First-principles data

compound	space group	system	theory	remark	highest optical phonon frequency at Γ [cm^-1]
SrMgCr2O8 (strontium magnesium chromium oxide)	I-4m2	-	PET-OMAD-S (machine-learned potential)	without LO-TO splitting	950
HfZr2Pd4As4 (hafnium zirconium palladium arsenide)	Pm	-	PET-MAD-S 1.6 (machine-learned potential)	without LO-TO splitting	264
CoReAs2 (cobalt rhenium arsenide)	P63/mmc	-	HSE12s	doubtful: it relaxed to a cell whose proportions differ from the given one's by over 8%; without LO-TO splitting	288
Sc2V2SiGe	I4mm	-	PET-OMat-S (machine-learned potential)	without LO-TO splitting	338
Bi6WO12 (bismuth tungsten oxide)	R-3	-	PET-OMat-S (machine-learned potential)	without LO-TO splitting	749
Co-Pd-Ni compound CoPd2Ni6	C2/m	-	PET-OMat-S (machine-learned potential)	without LO-TO splitting	257
Ti6Ga2O (titanium gallium oxide)	Fm-3m	-	PBEsol	without LO-TO splitting	517
Cd2PCl	R3m	-	r2SCAN	without LO-TO splitting	306
Pt-In compound PtIn3	I4/mmm	-	vdW-DF-cx	without LO-TO splitting	153
LaCuGe	P-6m2	+1.5% biaxial strain in the (0001) plane	r2SCAN	without LO-TO splitting	197
Nb-Rh-Ga-Bi compound Nb2Rh2GaBi	I-42d	-	PBEsol	without LO-TO splitting	241
YRh2B2C	I4/mmm	pressurized to 10 GPa	HSE06	without LO-TO splitting	1356
Pb3Zn3S2Te4	P4mm	-	PET-OMat-S (machine-learned potential)	without LO-TO splitting	251
Ta4MgC2As	P-6m2	-	HSE06	without LO-TO splitting	665
Ti8Co3Cu5	P4mm	-	SevenNet-0 (machine-learned potential)	without LO-TO splitting	281
C18H12N6NiS4	P-1	-	r2SCAN+D3(BJ)	without LO-TO splitting	3412
Ca-Zn-Cu-In compound Ca4ZnCu5In2	Amm2	-	PET-OMAD-S (machine-learned potential)	without LO-TO splitting	205
CuAsN2	I-42d	-	vdW-DF2	without LO-TO splitting	558
C5H6O2	P21/c	-	rVV10	without LO-TO splitting	3120
Ba-Sr-Hg-Pb compound BaSrHgPb	F-43m	-	LDA	without LO-TO splitting	101
Ru-Co-Pt-Al compound Ru2Co3PtAl2	Pmmm	-	MACE-MPA-0 (machine-learned potential)	without LO-TO splitting	301
Cd-Al compound Cd2Al3	P-3m1	-	HSE06	without LO-TO splitting	220
SnSSe	P63mc	(0001) biaxial strain, ε = +2%	LDA	without LO-TO splitting	307
Li3CrO3H3	R3	-	MACE-MPA-0 (machine-learned potential)	without LO-TO splitting	1450